| Crystal | Symmetry | Case | Theory | Remark | Isotropic hyperfine constant a(²⁵Mg) [MHz] | Axial component b of the ²⁵Mg hyperfine tensor (A∥ = A_iso + 2b) [MHz] |
|---|---|---|---|---|---|---|
| cubic MgO | No. 225 | nearest-neighbor N_O–Ti_Mg pair, charge -1, spin 1, about C2 symmetry, nucleus: Mg with 1 N at 2.07 Å and 5 O at 2.13 to 2.15 Å, 2.93 Å from the atom with the most spin, mean of 2 alike | r2SCAN on HSE06 geometries | the isotropic part lacks core polarization | -0.47 | -0.14 |